formula	symmetry	case	theory	remark	result
ordered ZnS0.5Te0.5	#160	(11-20) face, 8.1 Å slab	PBE	-	ionization potential (IP) 5.45 eV
GeSb2S2Te2	#160	-	rSCAN	-	theoretical minimum direct energy gap 0.263 eV
NbAs2	C2/m	neutral B interstitial, 36-atom cell	PBE	-	maximum host-atom displacement Δr_max 0.383 Å
Ga2InAs2Sb	#156	-	PBE	-	bulk modulus B0 48 GPa
Ni2Pd3Co	#12	-	LDA	-	net magnetization 0.72 μB per atom
NiIn4	Ccce	-	PBEsol	-	wavenumber of the lowest-lying optical phonon at the Brillouin zone centre (negative if imaginary) 28.79 cm^-1
PdF2	#205	(0 0 1) face, 10.5 Å slab	PBEsol	doubtful: the cells may differ in a second way, such as a distortion that only some of them made, so their differences needn't come from the stated change	electron affinity χ 6.11 eV
Cd6S3TeSe2	#157	-	r²SCAN	doubtful: it includes the strain energy of another functional's geometry	energy relative to the composition-weighted average of Cd2SSe and Cd2STe in their P3m1 forms -0.846 meV per atom